Calculated properties

O4TiV (Cmmm, No. 65), +1% biaxial strain in (010), no Poisson relaxation by DFT (PBEsol) -> mean nearest-neighbour distance 1.929 Å, shortest Ti–X distance (X in the first shell) 1.943 Å, maximum first-shell bond length around titanium 2.001 Å
TiNbN2 (C2/m), +1.6% uniaxial strain along [100], other dimensions held by DFT-LDA -> mean nearest-neighbour distance 2.131 Å, shortest Ti–X distance (X in the first shell) 2.102 Å, maximum first-shell bond length around titanium 2.157 Å
MoSSe (P3m1, No. 156), +1% biaxial strain in (0001), no Poisson relaxation by PBE+D3(BJ) -> mean nearest-neighbour distance 2.461 Å, shortest Se–X distance (X in the first shell) 2.520 Å, maximum first-shell bond length around selenium 2.530 Å
MnNiO6Ti2 (R3, No. 146), sheared by +1.12% between the [11-20] and [0001] axes by DFT (PBE) -> mean nearest-neighbour distance 1.923 Å, shortest Ni–X distance (X in the first shell) 2.068 Å, maximum first-shell bond length around nickel 2.136 Å
ordered Sn0.5Si0.5O2 (C2, No. 5), +1.6% strain along [010], no Poisson relaxation by DFT (PBEsol) -> mean nearest-neighbour distance 1.701 Å, shortest Sn–X distance (X in the first shell) 1.919 Å, maximum first-shell bond length around tin 1.944 Å
Na4LiBr5 (I4/mmm), +1% uniaxial strain along [001], other dimensions held by DFT (PBE) -> mean nearest-neighbour distance 2.912 Å, shortest Li–X distance (X in the first shell) 2.827 Å, maximum first-shell bond length around lithium 2.983 Å
In2Ga3AlN6 (P3m1), +1.6% biaxial strain in the (11-20) plane, other dimensions held by DFT (PBE) -> mean nearest-neighbour distance 2.002 Å, shortest N–X distance (X in the first shell) 1.919 Å, maximum first-shell bond length around nitrogen 2.232 Å
In3GaP4 (Pmm2), +3% biaxial strain in the (001) plane, other dimensions held by DFT (PBEsol) -> mean nearest-neighbour distance 2.501 Å, shortest In–X distance (X in the first shell) 2.571 Å, maximum first-shell bond length around indium 2.612 Å
InLiO (P4/mmm, No. 123), +4.5% biaxial strain in (110), no Poisson relaxation by DFT (PBEsol) -> mean nearest-neighbour distance 2.183 Å, shortest In–X distance (X in the first shell) 2.331 Å, maximum first-shell bond length around indium 2.331 Å
PdPtSi2 (Pmn2_1, No. 31), sheared by +3.38% between the [001] and [100] axes by DFT (PBEsol) -> mean nearest-neighbour distance 2.419 Å, shortest Pt–X distance (X in the first shell) 2.424 Å, maximum first-shell bond length around platinum 2.920 Å
LaLiOS (P4/nmm, No. 129), using the NdLiOS cell parameters by DFT (PBEsol) -> mean nearest-neighbour distance 2.347 Å, mean bond length between the La site and its 4 nearest neighbours 2.315 Å
Cu3Pd2 (P4/mmm, No. 123), sheared by +3.38% between the [110] and [001] axes by DFT-LDA -> mean nearest-neighbour distance 2.468 Å, shortest Pd–X distance (X in the first shell) 2.499 Å, maximum first-shell bond length around palladium 2.939 Å
CuInS2 (P3m1, No. 156), using the CuInSe2 cell parameters by DFT (PBE) -> mean nearest-neighbour distance 2.475 Å, mean bond length between the S site and its 4 nearest neighbours 2.578 Å
Al4Co15 (P4/mmm, No. 123), -3% biaxial strain in (001), no Poisson relaxation by DFT (PBEsol) -> mean nearest-neighbour distance 2.386 Å, shortest Al–X distance (X in the first shell) 2.432 Å, maximum first-shell bond length around aluminum 2.469 Å
AgAl2Ni (R3m, No. 160), using the Co2NiAg cell parameters by DFT (PBEsol) -> mean nearest-neighbour distance 2.461 Å, mean bond length between the Al site and its 12 nearest neighbours 2.583 Å
AlN4Sc2Y (C2, No. 5), +1.5% biaxial strain in (100), no Poisson relaxation by DFT (PBEsol) -> mean nearest-neighbour distance 2.172 Å, shortest Sc–X distance (X in the first shell) 2.151 Å, maximum first-shell bond length around scandium 2.356 Å
AlCNb2 MAX phase (P6_3/mmc, No. 194), +1.5% biaxial strain in (0001), no Poisson relaxation by DFT (PBE) -> mean nearest-neighbour distance 2.375 Å, shortest Nb–X distance (X in the first shell) 2.200 Å, maximum first-shell bond length around niobium 2.200 Å
α-Ti (P6_3/mmc, No. 194), -2.4% biaxial strain in (10-10), no Poisson relaxation by DFT-LDA -> mean nearest-neighbour distance 2.725 Å, shortest Ti–X distance (X in the first shell) 2.725 Å, maximum first-shell bond length around titanium 2.847 Å
VSe2, sheet by DFT (PBEsol) -> mean nearest-neighbour distance 2.476 Å, thickness between the outermost atoms 3.193 Å, a-axis length 3.277 Å, mean bond length between the V site and its 6 nearest neighbours 2.476 Å
Cd2Zn2S3Se (P3m1), +1.5% uniaxial strain along [0001], other dimensions held by DFT (PBEsol) -> mean nearest-neighbour distance 2.430 Å, shortest Se–X distance (X in the first shell) 2.454 Å, maximum first-shell bond length around selenium 2.464 Å
Pb3S2Se (C2/m, No. 12), sheared by +3% between the [001] and [010] axes by DFT (PBE) -> mean nearest-neighbour distance 3.009 Å, shortest Se–X distance (X in the first shell) 3.067 Å, maximum first-shell bond length around selenium 3.113 Å
BaO6PbTi2 (Amm2, No. 38), +1.6% strain along [001], no Poisson relaxation by DFT (PBEsol) -> mean nearest-neighbour distance 2.024 Å, shortest Ba–X distance (X in the first shell) 2.770 Å, maximum first-shell bond length around barium 2.986 Å
MoS3SeV, sheet by DFT (PBEsol) -> mean nearest-neighbour distance 2.361 Å, thickness between the outermost atoms 3.189 Å, a-axis length 3.172 Å, b 5.503 Å, mean bond length between the V site and its 6 nearest neighbours 2.376 Å
In6LaLi (P4/mmm, No. 123), +3% strain along [110], no Poisson relaxation by DFT (PBEsol) (remark: doubtful: the k-mesh, or the interpolation on it, may be too coarse) -> mean nearest-neighbour distance 3.179 Å, shortest La–X distance (X in the first shell) 3.286 Å